First-principles data

PBEsol run on Ta8Nb2B5 in C2/m finished: N(E) within ~0.4 eV of EF = 0.617 states/eV per atom
PBEsol run on ordered W0.75Mo0.25O3 in Pmm2, (001) biaxial strain, ε = +0.8% finished: distance from W to its farthest first-shell neighbor = 1.907 Å, relative change in the (001) interplanar spacing = -0.709 %